{"compound": "ScNi4Ga", "space_group": "F-43m", "system": "Co(Ni) center, 1 in every 16 substituted", "method": "OFR2", "near-Fermi-level density of states (DOS, window half-width ≈ 0.4 eV) [states/eV per atom]": 0.799}